Calculated properties

evGW0@r²SCAN gives Cu2CdSiS2Se2 (space group Fmm2) (at 1 GPa) a calculated smallest direct gap of 1.478 eV.
TASK gives orthorhombic SiS2 (space group Ibam) (-1.5% uniaxial strain along [100], other dimensions held) a calculated smallest direct gap of 4.639 eV.
evGW0@r²SCAN gives cotunnite HfO₂ (space group #62) (biaxially strained by +1.2% in the (001) plane) a calculated smallest direct gap of 5.005 eV. As measured, unstrained HfO2 (phase not stated) has a smallest direct gap of 5.9 eV.
HSE06 hybrid DFT predicts that AlGaZn₃Se₆ (space group #160) has a calculated smallest direct gap of 0.219 eV.